{"compound": "pyridine adsorbed on bare Ru(0001)", "system": "coverage 0.99 per nm², intact", "method": "vdW-DF2", "remark": "the same calculation in r2SCAN+rVV10 missed its lab check", "ΔE_ads (negative means binding) [eV]": -0.81}
{"compound": "Ta(NMe2)5 adsorbed on amorphous HfO2 with 6.7 OH per nm²", "system": "associative (non-dissociative) adsorption at 0.84 nm⁻²", "method": "rev-vdW-DF2//r2SCAN+rVV10", "remark": "not checked against measurements; one small patch, and a learned potential made the glass; a bond of the surface opens", "ΔE_ads (negative means binding) [eV]": -1.39}
{"compound": "CO2 adsorbed on amorphous SiO2 with 4.1 OH per nm²", "system": "coverage 0.69 per nm², intact", "method": "rev-vdW-DF2//r2SCAN+rVV10", "remark": "the same calculation in r2SCAN+rVV10 missed its lab check; one small patch, and a learned potential made the glass; the surface is metastable, as it has a lower form; at best metastable, as a reacted form is lower in r2SCAN+rVV10", "ΔE_ads (negative means binding) [eV]": -0.35}
{"compound": "HexSH adsorbed on amorphous Al2O3 with 7.2 OH per nm²", "system": "associative (non-dissociative) adsorption at 0.45 nm⁻²", "method": "rev-vdW-DF2//r2SCAN+rVV10", "remark": "not checked against measurements; one small patch, and a learned potential made the glass; the surface is metastable, as it has a lower form", "ΔE_ads (negative means binding) [eV]": -0.97}
{"compound": "SiHCl3 adsorbate on Mo(111)", "method": "optB88-vdW//rev-vdW-DF2", "remark": "the same calculation in rev-vdW-DF2 missed its lab check; some starts fell apart, so it may be short-lived", "binding energy to the surface (negative if bound) [eV]": -0.77, "formation energy taking HCl(g), SiH4(g) and H2(g) as reference states [eV]": -3.27}
{"compound": "ZnEt2 adsorbed on bare Ge(100), with buckled dimers (p(2×2))", "system": "associative (non-dissociative) adsorption at 0.78 nm⁻²", "method": "ωB97M-V//r2SCAN+rVV10", "remark": "the same calculation in r2SCAN+rVV10 missed its lab check; at best metastable, as a reacted form is lower in r2SCAN+rVV10", "ΔE_ads (negative means binding) [eV]": -1.03}
{"compound": "SiHMe3 adsorbed on Si(110), with one H on each top Si atom", "system": "associative (non-dissociative) adsorption at 0.80 nm⁻²", "method": "RPBE-D3//r2SCAN+rVV10", "remark": "not checked against measurements", "ΔE_ads (negative means binding) [eV]": -0.29}
{"compound": "SiClI3 adsorbed on Si-terminated C54-TiSi2(111)", "method": "r2SCAN+rVV10//rev-vdW-DF2", "remark": "the same calculation in rev-vdW-DF2 missed its lab check", "binding energy to the surface (negative if bound) [eV]": -0.68, "formation energy referenced to gas-phase HCl, SiH4, HI and H2 [eV]": -3.54}
{"compound": "SiH3(NMe2) adsorbed on Ir(111), with a quarter layer of O in fcc hollows (2×2)", "system": "associative (non-dissociative) adsorption at 0.98 nm⁻²", "method": "vdW-DF2", "remark": "not checked against measurements; at best metastable, as a reacted form is lower in r2SCAN+rVV10", "ΔE_ads (negative means binding) [eV]": -0.78}
{"compound": "Al(CH3)2Cl on CH3-covered, Al-terminated θ-CuAl2(001) (CH3 coverage 6.8 nm⁻²)", "system": "slab area 1.46 × 10⁻¹⁴ cm² per cell", "method": "RPBE//rev-vdW-DF2", "remark": "the same calculation in rev-vdW-DF2 missed its lab check on clean surfaces; the surface itself rearranges", "binding energy to the surface (negative if bound) [eV]": 0.16}
{"compound": "SiMe3(NEt2) adsorbed on amorphous Si3N4 with 4.3 NH2 and 4.3 NH per nm²", "system": "associative (non-dissociative) adsorption at 0.86 nm⁻²", "method": "rev-vdW-DF2//r2SCAN+rVV10", "remark": "not checked against measurements; one small patch, and a learned potential made the glass; the surface is metastable, as it has a lower form", "ΔE_ads (negative means binding) [eV]": -0.71}
{"compound": "MeOH adsorbed on fluorinated rutile TiO2(110), with 5.2 terminal F and 5.2 bridging F per nm²", "system": "associative (non-dissociative) adsorption at 0.87 nm⁻²", "method": "rev-vdW-DF2//r2SCAN+rVV10", "remark": "not checked against measurements; depends on the slab's thickness; the surface is metastable, as it has a lower form", "ΔE_ads (negative means binding) [eV]": -0.45}
{"compound": "SiBr2 adsorbed on Si-terminated ZrSi2(021) (axes c < a < b)", "method": "RPBE//rev-vdW-DF2", "remark": "the same calculation in rev-vdW-DF2 missed its lab check; some starts fell apart, so it may be short-lived", "binding energy to the surface (negative if bound) [eV]": -1.65, "formation energy taking HBr(g), SiH4(g) and H2(g) as reference states [eV]": -1.79}